[DFT (r2SCAN)] (11-20)-oriented BaSrAg2Zn2 surface [P-3m1, #164], 6.9 Å thick layer: γ_surf = 0.71 J m⁻²
[hybrid DFT (HSE06)] (110)-oriented PdCuZnAl surface [F-43m, #216], 4.2 Å thick layer (remark: doubtful: it includes the strain energy of another functional's geometry): γ_surf = 1.27 J m⁻²
[DFT (r2SCAN)] (110)-oriented MgRuGa surface [I4mm, #107], 6.7 Å thick layer: γ_surf = 1.53 J m⁻²
[DFT-PBEsol] (100)-oriented AuAsTe surface [C2/m, #12], 22.9 Å thick layer: γ_surf = 0.51 J m⁻²
[DFT (r2SCAN)] (101)-oriented Sc5Co4Cu surface [P4/mmm, #123], 12.0 Å thick layer: γ_surf = 2.22 J m⁻²
[r²SCAN+D3(BJ)] Pd4Cu [I4/mmm], (110) surface, 7.7 Å film: γ_surf = 2.22 J m⁻²
[DFT (LDA)] (110)-oriented ordered HgSe0.5Te0.5 surface [I-42d, #122], 6.7 Å thick layer (remark: doubtful: it includes the strain energy of another functional's geometry): γ_surf = 0.29 J m⁻²
[vdW-DF3-opt2] MgIn2 [C2/c], (001) surface, 13.7 Å film (remark: doubtful: it includes the strain energy of another functional's geometry): γ_surf = 0.63 J m⁻²
[DFT-PBEsol] (001)-oriented RhAsS surface [P2_13, #198], 5.8 Å thick layer: γ_surf = 1.23 J m⁻²
[optB88-vdW] (100)-oriented ScHfIr2 surface [I4/mmm, #139], 4.4 Å thick layer (remark: doubtful: it includes the strain energy of another functional's geometry): γ_surf = 1.92 J m⁻²
[DFT-PBEsol] (11-20)-oriented CaYPd4Al2 surface [P-6m2, #187], 8.6 Å thick layer: γ_surf = 1.36 J m⁻²
[r²SCAN+SOC] (110)-oriented alpha-LiBi surface, 7.1 Å thick layer (remark: doubtful: it includes the strain energy of another functional's geometry): γ_surf = 0.36 J m⁻²
[BEEF-vdW] (001)-oriented Ti3Cu2O surface [P4_132, #213], 5.0 Å thick layer (remark: doubtful: it includes the strain energy of another functional's geometry): γ_surf = 2.05 J m⁻²
[hybrid DFT (HSE06)] (110)-oriented NaLiZnSe2 surface [C2/m, #12], 15.2 Å thick layer: γ_surf = 0.46 J m⁻²
[DFT (LDA)] PtPd8Sn2 [Immm], (001) surface, 11.8 Å film (remark: doubtful: it includes the strain energy of another functional's geometry): γ_surf = 1.82 J m⁻²
[DFT-PBEsol] Ga2Al2P3As [P3m1], (11-20) surface, 9.7 Å film: γ_surf = 0.78 J m⁻²
[DFT (r2SCAN)] (010)-oriented W2Mo2Co surface [Cm, #8], 9.4 Å thick layer: γ_surf = 3.27 J m⁻²
[DFT (r2SCAN)] (110)-oriented L10 TaIr surface, 10.1 Å thick layer: γ_surf = 3.20 J m⁻²
[r²SCAN+SOC] (001)-oriented NbAu4 surface [I4/mmm, #139], 10.2 Å thick layer (remark: doubtful: it includes the strain energy of another functional's geometry): γ_surf = 0.97 J m⁻²
[DFT (r2SCAN)] iron dinitride (FeN2) [Pnnm, #58], (010) surface plane, 9.1 Å thick layer: γ_surf = 1.06 J m⁻²
[DFT-PBEsol] Hf2Zn2Ga [P4/mbm], (100) surface, 9.6 Å film: γ_surf = 1.89 J m⁻²
[PET-OMat-S (machine-learned potential)] (11-20)-oriented Nb4AuAlC2 surface [P-6m2, #187], 7.8 Å thick layer: γ_surf = 2.26 J m⁻²
[r²SCAN+D3(BJ)-ATM] Ca5Pd2 [C2/c], (001) surface, 7.6 Å film: γ_surf = 0.83 J m⁻²
[DFT (LDA)] (100)-oriented CaAg2Ga surface [Pnma, #62], 3.9 Å thick layer (remark: doubtful: it includes the strain energy of another functional's geometry): γ_surf = 1.11 J m⁻²